1. Zn3Ta2O8 [C2/c]: DFT (r2SCAN) formation energy -2.44 eV/atom
2. Ho2SeS2 [Immm]: Boltzmann equation in the hybrid HSE06 share of the lattice thermal conductivity that is tunnelling between modes at 300 K by the Boltzmann equation in HSE06 1.44 %, ratio of the best direction's lattice thermal conductivity to the worst's at 300 K by the Boltzmann equation in HSE06 1.80, lattice thermal conductivity in its worst direction at 300 K by the Boltzmann equation in HSE06 3.94 W/(m K), mean width of the phonons, as a share of their frequency, at 300 K by the Boltzmann equation in HSE06 1.89 %, mean lattice thermal conductivity in HSE06 at 300 K 5.96 W/(m K)